With HSE06 hybrid DFT, we obtain for ZrP2S6 (P42/m) a calculated energy gap of 2.5 eV. Calculations on V2Au3P3 (C2/m) with r2SCAN+rVV10 yield a heat of formation of -0.4 eV per atom. With r2SCAN+rVV10, we obtain for the (0 0 1) facet of Ag₂HgGeTe₄ (I4̄) (remark: may be polar) a surface formation energy of 0.4 J/m2. With r2SCAN+U, we obtain for Ni₂SiO₅ (P1̄) a calculated energy gap of 0.0 eV. With r2SCAN meta-GGA, we obtain for Ti₅NiN (C2/m) a density of 5.22 g/cm³, a formation energy with respect to competing phases of 77 meV atom⁻¹, a cohesive energy E_c of 5.38 eV per atom and a N(E_F) of 0.83 per eV per atom. Calculations on RhZrTe₄ (Pmn2₁) with r2SCAN+rVV10 yield a heat of formation of -0.7 eV per atom. With r2SCAN meta-GGA, we obtain for BaMnNi₃ZnGaGeAs (P4/nmm) a heat of formation of -0.5 eV per atom. Calculations on Ni₂HfZrS₆ (Fdd2) with r2SCAN+rVV10 yield a cell volume per atom of 19 Å³/atom. With HSEsol, we obtain for Fr₂AgGaF₆ (Fm3̄m) a calculated minimum direct band gap of 4.66 eV, a density of 7.12 g/cm³ and a formation energy with respect to competing phases of -19 meV atom⁻¹. Calculations on the (0001) surface of Li3ScP2 (P-3m1) with r2SCAN meta-GGA yield a surface formation energy of 0.6 J/m2. With r2SCAN meta-GGA, we obtain for VMoP₂ (P6̄m2) a heat of formation of -0.8 eV per atom. With r2SCAN meta-GGA, we obtain for Si₂B₁₁P (Cm) a rigidity modulus of 172 GPa and a Young modulus of 393 GPa. Calculations on Cu₂ZnGe₂ (Cmmm) with r2SCAN meta-GGA yield a density of 6.86 g/cm³, a formation energy with respect to competing phases of 171 meV atom⁻¹, a cohesive energy E_c of 3.28 eV per atom and a N(E_F) of 0.23 per eV per atom. With r2SCAN meta-GGA, we obtain for the (2 2 1) facet of TcMn₂Os (P4/mmm) a work function of 4.2 eV. Calculations on MnSi2B2O8 (P-1) with PBEsol+DMFT at 600 K yield a proportion of states on the magnetic ions at the poorer edge of the DMFT band gap, defined as 0 if the gap is absent or set by a broad band of 78 %. Calculations on GaHfSbO₆ (P321) with PET-MAD, harmonic, on a structure that the potential relaxed and DFT didn't yield a lowest Γ-point optical phonon frequency from a machine-learned potential (negative if imaginary) of 107 cm^-1, a highest Γ-point phonon frequency without LO-TO splitting (machine-learning potential) of 772 cm^-1, a lowest vibrational wavenumber among modes that double the unit cell (machine-learned force field, negative when imaginary) of 71 cm^-1, an imaginary soft-mode frequency from an ML potential (most negative value, 0 if none) of 0 cm^-1, a MLIP maximum phonon frequency of 788 cm^-1 and a mean phonon frequency ⟨ω⟩ (MLIP) of 384 cm^-1.